| crystal | space group | theory | volume [Å³ per atom] |
|---|---|---|---|
| Ni7Si16As | Fm-3m | r2SCAN | 13.7 |